Simulation summary

- free-standing (001) slab of polar orthorhombic (Pca21) ZrO2 with 6 cation layers, polar axis c, 1×2 cell, 2 OH⁻ on the positive face and 2 H⁺ on the negative face, co-doped with 1 Al for Zr and 1 F for O per 53 Å² cell, dopants in the middle layers: r²SCAN+rVV10 (remark: not checked against measurements) shortest d(Al–F) 3.96 Å, average change in bond vectors far from the dopants 0.14 Å